| formula | system | method | remark | result |
|---|---|---|---|---|
| free-standing (101) slab of polar orthorhombic (Pca21) ZrO2 with 8 cation layers | polar axis along c, under -3% biaxial strain, clean surfaces labeled by the as-cut polarization | r2SCAN+rVV10 | this method missed its lab check; the film left that phase as it relaxed, and what it became depends on the search | interlayer relaxation between cation layers 1 and 2 relative to the bulk (numbered from the positive polar surface) -9.5 %; interlayer relaxation between cation layers 2 and 3 relative to the bulk (numbered from the positive polar surface) 6.9 %; interlayer relaxation between cation layers 3 and 4 relative to the bulk (numbered from the positive polar surface) 7.2 %; interlayer relaxation between cation layers 4 and 5 relative to the bulk (numbered from the positive polar surface) 3.7 %; interlayer relaxation between cation layers 5 and 6 relative to the bulk (numbered from the positive polar surface) 7.2 %; interlayer relaxation between cation layers 6 and 7 relative to the bulk (numbered from the positive polar surface) 7.0 % |
| substrate-free Hf0.5Zr0.5O2 film 6 cation layers thick, cut parallel to the (001) plane of the tetragonal P42/nmc crystal | indices based on a 3.6 × 3.6 × 5.2 Å unit cell, layered Hf/Zr ordering, 2 adsorbed HF per face, 26 Å² surface cell | r2SCAN+rVV10 | not checked against measurements; it may have no barrier to the lower form; only metastable | cation layer 1–2 spacing change vs. bulk (layer 1 at surface, avg. of both sides) 7.3 %; cation layer 2–3 spacing change vs. bulk (layer 1 at surface, avg. of both sides) -1.1 %; cation layer 3–4 spacing change vs. bulk (layer 1 at surface, avg. of both sides) -0.8 % |